Calculated properties

formula	space group	case	method	remark	surface energy [J/m2]
VPt7	I4/mmm	(100) surface, 9.7 Å film	HSE06 hybrid DFT	doubtful: it includes the strain energy of another functional's geometry	2.15